With HSE, we obtain for a Mg substitutional on B (Mg_B) in zinc blende boron nitride (charge 0, spin 1/2, about C3v symmetry, nucleus: B with 4 N at 1.53 to 1.57 Å, 1.53 Å from the atom with the most spin, mean of 3 alike) a quadrupole coupling eQVzz/h of ¹¹B of 0.41 MHz, a field-gradient asymmetry η of 0.29, a net spin on the atom (in its Voronoi cell) of -0.005 electrons, a net s spin on the atom (in its PAW sphere) of -0.004 electrons and a net p spin on the atom (in its PAW sphere) of -0.008 electrons.